Computed values

At the optB88-vdW//rev-vdW-DF2 level, *AlHCl2 → *AlHCl + *Cl over Co(0001) (remark: the same calculation in rev-vdW-DF2 missed its lab check; the path may not begin at the reactant's pose; the top lies below the separated reactants or products) shows an apparent activation barrier, referenced to the gas-phase reactant of -1.74 eV.

According to RPBE//rev-vdW-DF2, dissociation of adsorbed cyclo[CH2CH2CH2CH2CH2] into cyclo[CH2CH2CH2CH2CH]* and H* on Mo(111) has an apparent activation barrier, referenced to the gas-phase reactant of 0.86 eV.

At the RPBE//rev-vdW-DF2 level, the decomposition of adsorbed Zn(C2H5)(hfac) to adsorbed Zn(C2H5) and adsorbed hfac on Cu(111) (hfac: hexafluoroacetylacetonate) shows an apparent activation barrier, referenced to the gas-phase reactant of 0.66 eV.

At the r²SCAN+rVV10//rev-vdW-DF2 level, the elementary step Si3H8* → SiH3SiH2* + SiH3* on CoSi2(110) with mixed Co/Si termination (remark: the same calculation in rev-vdW-DF2 missed its lab check; a lower path, on which other bonds change too, may exist; it probably has a faster way to split; only an estimate, as no saddle converged; a reactant or product has no intact minimum) shows an apparent activation barrier, referenced to the gas-phase reactant of -0.35 eV.

At the RPBE//rev-vdW-DF2 level, the reaction Ir(CH2CHCH2)(CO)3* → Ir(CO)3* + CH2CHCH2* on Ir(111) (remark: it probably has a faster way to split) shows an apparent activation barrier, referenced to the gas-phase reactant of -0.83 eV.

At the RPBE//rev-vdW-DF2 level, the reaction Ru(EtCp)(dmpd)* → Ru(CH3C(CH2)CC(CH2)CH3)(EtCp)* + H* on Ru(10-11) (dmpd: 2,4-dimethylpentadienyl) shows an apparent activation barrier, referenced to the gas-phase reactant of 1.49 eV.

According to optB88-vdW//rev-vdW-DF2, the reaction Al(hfac)I2* → Al(hfac)I* + I* on Al-terminated θ-CuAl2(001) (hfac: hexafluoroacetylacetonate) (remark: the same calculation in rev-vdW-DF2 missed its lab check; an earlier saddle may be higher; the top lies below the separated reactants or products) has an apparent activation barrier, referenced to the gas-phase reactant of -3.27 eV.

According to rev-vdW-DF2, the loss of one H atom from adsorbed CH3CH(CH3)OH to the Rh(111) surface, leaving CH3C(CH3)OH* and H*, at a CO precoverage of 9.9 per nm² (A = 1.01 nm²) (remark: this method missed its lab check on clean surfaces' barriers; the barrier may be too low, as DFT didn't follow the whole path; any barrier to entering the layer is left out) has an apparent activation barrier, referenced to the gas-phase reactant of -0.08 eV.

At the r²SCAN+rVV10//rev-vdW-DF2 level, the reaction HCl* → Cl* + H* on Si-terminated tetragonal MoSi2(112) precovered with 8.1 Cl per nm² (1.24 nm² cell) (remark: the same calculation in rev-vdW-DF2 missed its lab check on clean surfaces' barriers; the layer has a lower arrangement that the search missed; the surface itself rearranges; counts from the reactant's rearranged layer; the top may be too high, as its layer is in a higher form than the reactant's; may include a further rebuilding of the surface) shows an apparent activation barrier, referenced to the gas-phase reactant of 0.53 eV and a ΔΔE_TS (covered − clean, each vs. gas phase) of 0.58 eV.

At the r²SCAN+rVV10//rev-vdW-DF2 level, *SiCl2F2 → *SiClF2 + *Cl on the Co/Si-terminated CoSi(100) facet (remark: the same calculation in rev-vdW-DF2 missed its lab check; DFT didn't follow the whole path; the slab's lower magnetic state isn't used) shows an apparent activation barrier, referenced to the gas-phase reactant of -0.32 eV.

At the r²SCAN+rVV10//rev-vdW-DF2 level, the reaction AlH2(Cp)* → AlH(Cp)* + H* on Al/Ir-terminated IrAl(110) (remark: the same calculation in rev-vdW-DF2 missed its lab check; the saddle has no imaginary mode on a rigid slab) shows an apparent activation barrier, referenced to the gas-phase reactant of -4.46 eV.

According to r²SCAN+rVV10//rev-vdW-DF2, the reaction Al(C2H5)2(EtCp)* → Al(C2H5)(EtCp)* + C2H5* on Al/Ni-terminated NiAl(110) (remark: the same calculation in rev-vdW-DF2 missed its lab check; the path may not begin at the reactant's pose) has an apparent activation barrier, referenced to the gas-phase reactant of -1.31 eV.

According to r²SCAN+rVV10//rev-vdW-DF2, Cl atom transfer from adsorbed TaCl3 to the Si-terminated TaSi2(10-12) surface, leaving TaCl2* (remark: the same calculation in rev-vdW-DF2 missed its lab check; the saddle is mainly another motion than the bond's breaking) has an apparent activation barrier, referenced to the gas-phase reactant of -3.88 eV.

According to optB88-vdW//rev-vdW-DF2, the reaction TiCpCl3* → Ti(cyclo[CCHCHCHCH])Cl3* + H* on Si-terminated C54-TiSi2(111) precovered with 8.8 Cl per nm² (A = 1.36 nm²) (remark: the same calculation in rev-vdW-DF2 missed its lab check on clean surfaces' barriers; the barrier may be too high, as the path starts above the reactants' lowest state; the surface itself rearranges; counts from the reactant's rearranged layer; the top may be too high, as its layer is in a higher form than the reactant's; the search may have missed a lower arrangement of the layer; may include a further rebuilding of the surface) has an apparent activation barrier, referenced to the gas-phase reactant of 1.78 eV and a ΔΔE_TS (covered − clean, each vs. gas phase) of 1.45 eV.

According to r²SCAN+rVV10//rev-vdW-DF2, the surface reaction SiCl3OC(CH3)(CHC(CH3)(O))(ads) → acac(ads) + SiCl3(ads) on CsCl-type RuSi(110) with Ru/Si termination (acac: acetylacetonate) (remark: the same calculation in rev-vdW-DF2 missed its lab check; DFT didn't follow the whole path) has an apparent activation barrier, referenced to the gas-phase reactant of -0.52 eV.

At the RPBE//rev-vdW-DF2 level, *SiHF3 → *SiHF2 + *F over W(110) (remark: it probably has a faster way to split; the saddle is mainly another motion than the bond's breaking) shows an apparent activation barrier, referenced to the gas-phase reactant of 0.78 eV.